DFT results

crystal & space group & system & theory & remark & highest optical phonon frequency at Γ [cm-1] \\
\hline
magnesium orthovanadate & Cmce, No. 64 & ε_[001] = +2.4%, uniaxial & GGA-PBEsol & without LO-TO splitting & 909 \\
sodium copper phosphide NaCu₄P₃ & R3̄m, No. 166 & - & MACE-MPA-0 (machine-learned potential) & without LO-TO splitting & 298 \\
CsPdO6Cl & P312 & - & r²SCAN & without LO-TO splitting & 733 \\
Pd3In & Pm-3m & - & GGA-PBEsol & without LO-TO splitting & 204 \\